Calculated properties

orthorhombic ThBr2F2 [#63] | r²SCAN+rVV10 | density: 6.75 g/cm³ | cohesive energy: 5.43 eV/atom
scheelite-type calcium tungsten oxide | r²SCAN+U | density: 6.14 g/cm³ | energy above competing phases: -127 meV/atom; vs expt.: density 6.12 g/cm³ (293 K)
orthorhombic yttrium tantalate [#36], NM calculation | r2SCAN | density: 7.05 g/cm³ | cohesive energy: 7.38 eV/atom; vs expt.: YTaO4 (phase not stated): density 7.5 g/cm³ (Nb-activated phosphor)
orthorhombic BaSc2OF6 [#65] | r2SCAN | density: 4.23 g/cm³ | cohesive energy: 5.99 eV/atom
tetragonal AgV2S4 [#141] | r2SCAN | density: 4.26 g/cm³ | cohesive energy: 4.33 eV/atom | states at Fermi level: 0.42 per eV per atom
cubic Ca8H [#225] | r2SCAN | density: 1.60 g/cm³ | energy above competing phases: 47 meV/atom | cohesive energy: 2.18 eV/atom | states at Fermi level: 0.80 per eV per atom
monoclinic Be3AlCrN5 [#4] | r2SCAN | density: 3.37 g/cm³ | energy above competing phases: 147 meV/atom | cohesive energy: 5.20 eV/atom
monoclinic wolframite-type copper(II) tungstate | r2SCAN | density: 7.94 g/cm³ | energy above competing phases: 13 meV/atom | cohesive energy: 5.65 eV/atom; vs expt.: CuWO4 (P-1): density 7.5 g/cm³ (298 K)
V2CH [P-3m1] | r2SCAN | density: 5.74 g/cm³ | cohesive energy: 5.33 eV/atom | states at Fermi level: 0.43 per eV per atom
tetragonal Cr2TeO6 [#136] | r2SCAN | density: 5.81 g/cm³ | energy above competing phases: -77 meV/atom | cohesive energy: 4.81 eV/atom
tetragonal LiPd4Cd3 [#123], NM calculation | r2SCAN | density: 10.00 g/cm³ | cohesive energy: 3.10 eV/atom | states at Fermi level: 0.253 per eV per atom
rhombohedral La2MgNiO6 [#148] | r2SCAN | density: 6.66 g/cm³ | cohesive energy: 5.95 eV/atom
cubic YCu3O4 [#223] | PBE | density: 6.33 g/cm³ | energy above competing phases: 64 meV/atom | cohesive energy: 4.82 eV/atom | states at Fermi level: 0.46 per eV per atom
triclinic Cu3CrI4Br2 [#1] | r²SCAN+rVV10 | density: 5.52 g/cm³ | energy above competing phases: 82 meV/atom | cohesive energy: 2.90 eV/atom
tetragonal LiBa2O2Br [#139] | r²SCAN+rVV10 | density: 4.90 g/cm³ | cohesive energy: 4.72 eV/atom
trigonal KNbWO6 [#143], NM calculation | r2SCAN | density: 4.86 g/cm³ | cohesive energy: 6.15 eV/atom
NaLi4Ba [P63mc] | r2SCAN | density: 1.66 g/cm³ | energy above competing phases: 23 meV/atom | cohesive energy: 1.56 eV/atom | states at Fermi level: 0.62 per eV per atom
orthorhombic Rb2PdO2 [#71] | PBE | density: 5.49 g/cm³ | cohesive energy: 3.24 eV/atom
LiAlSiO4 [C2221] | r2SCAN | density: 2.59 g/cm³ | energy above competing phases: 31 meV/atom | cohesive energy: 6.04 eV/atom; vs expt.: LiAlSiO4 (α-eucryptite): density 2.63 g/cm³ (natural mineral, specific gravity)
KCr2F6 [C2/c] | r²SCAN+U | density: 3.07 g/cm³ | energy above competing phases: 24 meV/atom
CsCl-type NdTl | r2SCAN | density: 9.85 g/cm³ | states at Fermi level: 0.608 per eV per atom
NiTiO3 [R3c] | r2SCAN | density: 5.14 g/cm³ | energy above competing phases: -4 meV/atom | cohesive energy: 6.04 eV/atom; vs expt.: NiTiO3 (hexagonal, R-3): density 5 g/cm³ (298 K)
hexagonal Zr3RhIr2Sn3 [#190] | r2SCAN | density: 10.81 g/cm³ | cohesive energy: 6.02 eV/atom | states at Fermi level: 0.411 per eV per atom
YCo3Zn2 [P6/mmm] | PBE | density: 7.39 g/cm³ | energy above competing phases: 57 meV/atom | cohesive energy: 3.74 eV/atom | states at Fermi level: 0.79 per eV per atom
hexagonal Ta2CCl2 [#194] | r²SCAN+rVV10 | density: 9.36 g/cm³ | energy above competing phases: 139 meV/atom | cohesive energy: 6.47 eV/atom | states at Fermi level: 0.03 per eV per atom
Cd5Zn3Se4S4 [P-4] | r2SCAN | density: 5.06 g/cm³ | energy above competing phases: 32 meV/atom | cohesive energy: 2.80 eV/atom
trigonal CsCaBiCl6 [#149] | r²SCAN+rVV10 | density: 3.04 g/cm³ | energy above competing phases: 38 meV/atom | cohesive energy: 3.51 eV/atom
orthorhombic ErMo2Al3Si [#42] | r2SCAN | density: 6.75 g/cm³ | states at Fermi level: 0.396 per eV per atom
tetragonal Li2GdGaS4 [#121] | r2SCAN | density: 4.05 g/cm³ | energy above competing phases: 90 meV/atom | cohesive energy: 4.27 eV/atom
ThIr2Be2 [I4/mmm], no spin | r2SCAN | density: 13.53 g/cm³ | cohesive energy: 6.33 eV/atom | states at Fermi level: 0.337 per eV per atom
triclinic Ca4Co3O9 [#1] | r²SCAN+U | density: 4.42 g/cm³ | energy above competing phases: 70 meV/atom
Cs3Sb [P63/m] | PBE | density: 3.22 g/cm³ | energy above competing phases: 7 meV/atom | cohesive energy: 1.58 eV/atom | states at Fermi level: 0.24 per eV per atom; vs expt.: Cs3Sb (phase not stated): density 4.54 g/cm³ (X-ray density)